Au14GeSb in No. 38
functional: r2SCAN
germanium electric field gradient (EFG) asymmetry parameter: 0.10

Au2NiO6Tl in No. 15
functional: r²SCAN+U
nickel electric field gradient (EFG) asymmetry parameter: 0.16

Ag2GaSr5 in No. 140
functional: r2SCAN
silver electric field gradient (EFG) asymmetry parameter: 0.56
EFG tensor eigenvalue Vzz for Ga: 0.99 ×10²¹ V/m²
gallium electric field gradient (EFG) asymmetry parameter: 0.00
magnitude of CQ(Ga): 4.10 MHz
highest Ga NQR frequency: 2.05 MHz

CoIr6Ru in No. 123
functional: r2SCAN
ruthenium electric field gradient (EFG) asymmetry parameter: 0.82

B4Ir3La2Rh2 in No. 69
functional: r2SCAN
rhodium electric field gradient (EFG) asymmetry parameter: 0.19

O6OsRhYb2 in No. 12
functional: r2SCAN
rhodium electric field gradient (EFG) asymmetry parameter: 0.68
EFG tensor eigenvalue Vzz for Os: 14.2 ×10²¹ V/m²
osmium electric field gradient (EFG) asymmetry parameter: 0.62
magnitude of CQ(Os): 295 MHz
highest Os NQR frequency: 157 MHz

CoIrRh2 in No. 47
functional: r2SCAN
cobalt electric field gradient (EFG) asymmetry parameter: 0.41

Na2AgHgF8 in P-1
functional: r2SCAN
silver electric field gradient (EFG) asymmetry parameter: 0.19

IrNbPtRu in No. 47
functional: r2SCAN
niobium electric field gradient (EFG) asymmetry parameter: 0.53
EFG tensor eigenvalue Vzz for Ru: -2.47 ×10²¹ V/m²

Au2HfIn3IrZr2 in No. 38
functional: r2SCAN
hafnium electric field gradient (EFG) asymmetry parameter: 0.42
zirconium electric field gradient (EFG) asymmetry parameter: 0.00

IrNi2Ta in No. 63
functional: r2SCAN
tantalum electric field gradient (EFG) asymmetry parameter: 0.11

La2Pt2Zn in No. 127
functional: r2SCAN
lanthanum electric field gradient (EFG) asymmetry parameter: 0.39
EFG tensor eigenvalue Vzz for Pt: 22.2 ×10²¹ V/m²
platinum electric field gradient (EFG) asymmetry parameter: 0.50

MoFe3Pt12 in P4/mmm
functional: r2SCAN
molybdenum electric field gradient (EFG) asymmetry parameter: 0.17

Hf2IrNi2 in No. 127
functional: r2SCAN
hafnium electric field gradient (EFG) asymmetry parameter: 0.48
highest Hf NQR frequency: 43.6 MHz

TiV2Au in P42/mmc
functional: r2SCAN
vanadium electric field gradient (EFG) asymmetry parameter: 0.39

AsBaZr in No. 129
functional: r²SCAN+rVV10
zirconium electric field gradient (EFG) asymmetry parameter: 0.03

Ca2Au3Al4Ge2 in Cmmm
functional: r2SCAN
germanium electric field gradient (EFG) asymmetry parameter: 0.24

Pd2CuAu2 in C2/m
functional: r2SCAN
palladium electric field gradient (EFG) asymmetry parameter: 0.10

Ir2RuV in No. 40
functional: r2SCAN
ruthenium electric field gradient (EFG) asymmetry parameter: 0.45

Ir3NiSi2 in No. 26
functional: r2SCAN
nickel electric field gradient (EFG) asymmetry parameter: 0.05

Ba2Ga7Ir in No. 115
functional: r2SCAN
barium electric field gradient (EFG) asymmetry parameter: 0.06
EFG tensor eigenvalue Vzz for Ir: 14.7 ×10²¹ V/m²
iridium electric field gradient (EFG) asymmetry parameter: 0.00

La2Pt4AuSb3 in P-4m2
functional: r2SCAN
lanthanum electric field gradient (EFG) asymmetry parameter: 0.41
EFG tensor eigenvalue Vzz for Au: 12.9 ×10²¹ V/m²
gold electric field gradient (EFG) asymmetry parameter: 0.00

AlLaMgPt in No. 36
functional: r2SCAN
lanthanum electric field gradient (EFG) asymmetry parameter: 0.09

Ag3Au2La3 in No. 189
functional: r2SCAN
lanthanum electric field gradient (EFG) asymmetry parameter: 0.05